Calculations on V₃FeAl₂C₂ [P3m1] with SCAN+rVV10 yield a density of states N(E) averaged over approximately EF ± 0.2 eV of 0.417 states/eV per atom, a spin polarization near the Fermi level of -22.45 % and a maximum spin magnetic moment on a single atom of 1.750 Bohr magnetons.

With HSE12s, we obtain for Li2RhGa [F-43m] (+2.4% biaxial strain in the (001) plane) a density of states N(E) averaged over approximately EF ± 0.2 eV of 0.278 states/eV per atom, a Fermi velocity averaged over the Fermi surface of 9.132 10⁵ m/s and an average in-plane normal stress (+ tensile, − compressive) of 1.931 GPa.

With TPSS, we obtain for Ge7C [P-43m] a density of states N(E) averaged over approximately EF ± 0.2 eV of 0.084 states/eV per atom.

Calculations on Hf₂CoCu₃Al₂ [P3m1] (+1.6% uniaxial deformation along [112̄0], cell otherwise fixed) with DFT (PBEsol) yield a density of states N(E) averaged over approximately EF ± 0.2 eV of 0.536 states/eV per atom, an E_strained − E_unstrained of 2.992 meV/atom and a stress along the uniaxial loading direction (positive for tension) of 4.031 GPa.

With WC, we obtain for In₃Al₂As₅ [C2/m] a density of states N(E) averaged over approximately EF ± 0.2 eV of 0.499 states/eV per atom.

Calculations on TiNi₄In₃ [I4/mmm] with SCAN yield a density of states N(E) averaged over approximately EF ± 0.2 eV of 0.404 states/eV per atom.

With DFT (PBEsol), we obtain for HfZr₂NiSi₄ [Pm] (under biaxial strain of -0.75% in the (010) plane) a density of states N(E) averaged over approximately EF ± 0.2 eV of 0.494 states/eV per atom, an E_strained − E_unstrained of 1.081 meV/atom and an average in-plane normal stress (+ tensile, − compressive) of -1.513 GPa.

Calculations on GePb₈C [R3m] with WC yield a density of states N(E) averaged over approximately EF ± 0.2 eV of 0.342 states/eV per atom.

Calculations on VRuCoAl [P4mm] (cell parameters taken from VRuCoGa) with HSE06 hybrid DFT yield a density of states N(E) averaged over approximately EF ± 0.2 eV of 0.186 states/eV per atom, a spin polarization near the Fermi level of 74.19 % and a maximum spin magnetic moment on a single atom of 1.464 Bohr magnetons.

Calculations on AuIn₂SnBi [P3m1] (under biaxial strain of +3% in the (0001) plane) with r2SCAN meta-GGA yield a density of states N(E) averaged over approximately EF ± 0.2 eV of 0.431 states/eV per atom and an average in-plane normal stress (+ tensile, − compressive) of 1.455 GPa.

Calculations on HfZrI4Cl2 [C2] (-1% biaxial strain in the (001) plane) with r2SCAN meta-GGA (remark: doubtful) yield a density of states N(E) averaged over approximately EF ± 0.2 eV of 0.320 states/eV per atom.

With optB88-vdW, we obtain for YPt2Pb [P63/mmc] a density of states N(E) averaged over approximately EF ± 0.2 eV of 0.508 states/eV per atom.

Calculations on Ta₃W₂Nb₃ [Imm2] (at p = 4 GPa) with r2SCAN meta-GGA yield a density of states N(E) averaged over approximately EF ± 0.2 eV of 1.010 states/eV per atom.

With r2SCAN meta-GGA, we obtain for NbFeAs [P6̄2m] (remark: not the ground state; doubtful: it relaxed to a cell whose proportions differ from the given one's by over 8%) a density of states N(E) averaged over approximately EF ± 0.2 eV of 0.427 states/eV per atom, a spin polarization near the Fermi level of 14.86 %, a G_Hill of 78.06 GPa, an E_VRH of 205.3 GPa, a second-order elastic constant C11 of 262.3 GPa and a second-order elastic constant C12 of 129.0 GPa.

Calculations on WCo4 [I4/m] with HSE06 hybrid DFT yield a density of states N(E) averaged over approximately EF ± 0.2 eV of 0.295 states/eV per atom, a spin polarization near the Fermi level of -65.17 % and a maximum spin magnetic moment on a single atom of 1.627 Bohr magnetons.

Calculations on NaCl-type NpAs with HISS yield a density of states N(E) averaged over approximately EF ± 0.2 eV of 0.637 states/eV per atom, a spin polarization near the Fermi level of 61.59 % and a maximum spin magnetic moment on a single atom of 3.311 Bohr magnetons. As measured, NpAs (Fm-3m) has an ordered moment of 2.5 μB (for Np, 4.2 K).